YWN$_3$ [R3c, no. 161] | SevenNet-0 (machine-learned potential) | heat of formation -1.01 eV per atom